Simulation summary

formula  symmetry  method  remark  formation energy per atom [eV/atom]
PdSi$_3$P$_4$  I$\bar{4}$2m, no. 121  SCAN  doubtful: it includes the strain energy of another functional's geometry  -0.3
Fe3Mn2Pt4Ni3  P2/m  r²SCAN  doubtful: it includes the strain energy of another functional's geometry  -0.3
Ti$_2$CoPt$_2$CuAl$_2$  P$\bar{4}$m2, no. 115  r²SCAN  not the ground state; doubtful: it includes the strain energy of another functional's geometry  -0.8
RbKHgTe  F-43m  PET-MAD-S 1.6 (machine-learned potential)  -  -0.9
FeCo$_4$Ni$_3$  Pmm2, no. 25  GGA-PBEsol  -  0.0
Pb$_2$CdSnS$_4$  Pmm2, no. 25  GGA-PBEsol  -  -0.5
Cs3Au2I  C2/c  HSE  -  -0.8
SrGa$_2$As$_2$  P6$_3$/mmc, no. 194  r²SCAN  -  -0.8